| formula | symmetry | functional | remark | energy relative to the ordered I-42m structure [meV atom⁻¹] |
|---|---|---|---|---|
| ordered AlP0.25As0.75 | Pmm2 | GFN1-xTB (tight binding) | - | 2.164 |
| lanthanum bismuth aluminum oxide (LaBiAl2O6) | P4/nbm | LAK | doubtful: it includes the strain energy of another functional's geometry | 3.102 |